Calculated properties

Cs3F6Y (space group I4/mmm) by G0W0 with the Bethe-Salpeter equation (from r²SCAN) -> calculated optical gap E_opt from G_0W_0 plus the Bethe-Salpeter equation 8.21 eV, lowest direct exciton energy (G0W0+BSE) 8.25 eV, calculated exciton binding energy included in the optical gap 1.16 eV
Sr2TeF2 (space group I4/mmm) by derived from G0W0 from HSE06 -> band gap increase from HSE06 to G0W0 1.10 eV
Bi3SeTe2 (space group P-3m1) by rev-vdW-DF2 -> calculated bandgap 0.00 eV
BaGa2GeSe6 (space group P1) by the Wannier-Mott model (on r²SCAN's masses and permittivity) (remark: by the Wannier-Mott model) -> calculated exciton binding energy included in the optical gap 0.06 eV
PtRb2Te2 (space group Immm) by r²SCAN+rVV10 -> modulus of rigidity 10 GPa, Young's modulus (Y) 27 GPa
Ba2NiO6U (space group Fm-3m), (100) surface plane by r²SCAN+U -> specific surface energy 1.05 J/m²
GeHgK2Se4 (space group I-42m), (100) surface plane by r2SCAN meta-GGA -> specific surface energy 0.23 J/m²
B2BiO6Sc (space group R-3) by r2SCAN meta-GGA -> cell volume per atom 11.4 Å3/atom
BaCaTe4 (space group I422), (110) surface by r2SCAN meta-GGA -> specific surface energy 0.38 J/m²
cubic BAs (space group F-43m) by r2SCAN meta-GGA -> D_calc 5.20 g cm⁻³, E_compound − E_competing phases 19 meV per atom, cohesive energy 4.63 eV per atom [experiment: density 5.22 g/cm³]
B3FeMn (space group Cmcm) by r2SCAN meta-GGA -> total magnetic moment per atom 1.06 μB/atom
La2N3Ti (space group Cmcm) by r2SCAN meta-GGA -> modulus of rigidity 50 GPa, Young's modulus (Y) 134 GPa
Sr4Mo4O11 (space group P4/mmm) by r²SCAN+DMFT at 600 K, paramagnetic -> instantaneous local moment (DFT+DMFT) 2.058 μB, local magnetic moment at long times in dynamical mean-field theory 1.18 μB, DMFT bandgap Eg in the PM phase 0.0 eV
Ga2IrO6 (space group Pnnm) by r2SCAN meta-GGA -> D_calc 7.36 g cm⁻³, E_compound − E_competing phases 118 meV per atom, cohesive energy 4.68 eV per atom, D(EF) 0.37 per eV per atom
As4CdIn4Se (space group R3m), (11-26) surface plane by r²SCAN+rVV10 -> specific surface energy 0.84 J/m²
AlSiS (space group Cmcm) by r2SCAN meta-GGA -> cell volume per atom 28.8 Å3/atom
Al2S4Sr (space group Fddd) by r2SCAN meta-GGA -> D_calc 2.72 g cm⁻³, E_compound − E_competing phases -91 meV per atom, cohesive energy 4.67 eV per atom
Hf2Ni (space group I4/mcm) by r²SCAN+DMFT at 600 K with a fixed double counting, paramagnetic -> DMFT bandgap Eg in the PM phase 0.0 eV, m*/m_band (DMFT) 1.03, coefficient of the T-linear electronic heat capacity per formula unit in DMFT 4.5 mJ/(mol K²), maximum DMFT instantaneous local moment √⟨m_z²⟩ 1.01 μB, largest persistent on-site moment along one axis in the paramagnetic DMFT solution 0.03 μB [experiment: band gap 0 eV (C16, a metal, no gap)]
CNNaO (space group R3m) by HSE06 hybrid DFT -> calculated bandgap 5.96 eV
Cd4Se3S (space group P-43m) by r²SCAN+rVV10 -> cell volume per atom 27.5 Å3/atom
Hf2Mn3Ge (space group P63/mmc), (11-20) surface by r2SCAN meta-GGA -> work function Φ 4.12 eV
B2Fe7Sc3 (space group P6_3/mmc), u: 6.6, double counting: fixed, bands: pbesol, kelvin: 600 by PBEsol+DMFT at 600 K with U = 6.6 eV and a fixed double counting -> magnetic-ion character at the poorer band edge in DMFT, set to 0 if gapless or if a wide band determines the gap 0.00 %
As2Se2Te (space group C2/m) by HSE06 hybrid DFT -> calculated lowest direct bandgap 1.13 eV
LuSb3O9 (space group P21/m) by r²SCAN+rVV10 -> cell volume per atom 12.0 Å3/atom
O3VZn (space group C2/c), start: r²SCAN+U by spin-polarised G0W0 from r²SCAN+U -> lowest empty d level relative to the conduction band minimum (G0W0 on top of r²SCAN+U) 0.00 eV
Zr8Ru3Zn (space group P4/mmm) by r2SCAN meta-GGA -> calculated bandgap 0.00 eV
tetragonal WSi2 (space group I4/mmm), (001) surface by r2SCAN meta-GGA -> work function Φ 4.60 eV [experiment: WSi2 (I4/mmm): work function 4.7 eV (approximate mid-value of reported values)]
C17H17O2N (space group P-1) by r²SCAN+D4 -> enthalpy of formation -0.12 eV per atom
Ag3Cl2F (space group I4/mmm) by HSE06 hybrid DFT -> calculated bandgap 2.09 eV
O5TaW (space group C2/c) by r2SCAN meta-GGA -> enthalpy of formation -2.58 eV per atom
P2TiW (space group Imm2) by r2SCAN meta-GGA -> bulk modulus B 197 GPa
LiNi4Sb12 (space group Im-3) by r2SCAN meta-GGA -> calculated bandgap 0.00 eV